First-principles data

| Compound | Space group | Method | Hill-averaged shear modulus GH [GPa] | Hill-averaged Young's modulus [GPa] | Elastic constant C11 [GPa] | Elastic constant C12 [GPa] | Elastic constant C13 [GPa] | Elastic constant C33 [GPa] |
|---|---|---|---|---|---|---|---|---|
| CsKS | R-3m | PET-OMAD-S (machine-learned potential) | 7.34 | 19.26 | 25.58 | 12.27 | 13.45 | 24.68 |